Computed values

- Si4H8N2S2 [C2/c]: rVV10 conduction-band effective mass 1.09 m₀
- Zr2MoAu [P4/mmm]: vdW-DF3-opt2 formation enthalpy -0.4 eV per atom
- Pd5GeP [P4/mmm], fixed Pd5SnP cell: r²SCAN elastic tensor component C33 188.4 GPa, elastic tensor component C44 32.94 GPa, Hill-averaged Poisson ratio 0.374, longitudinal wave velocity of the polycrystalline aggregate 4.380 km s⁻¹, transverse sound velocity vt of the polycrystalline aggregate 1.962 km s⁻¹, Debye temperature from elastic constants 263.4 K
- Mo2V2FeCoGa2 [P-4m2], fixed Mo2Mn2FeCoGa2 cell: GGA-PBEsol DOS within ~0.2 eV of EF 0.912 states/eV per atom, spin polarisation near the Fermi level -47.88 %, maximum site-projected spin moment 1.142 μ_B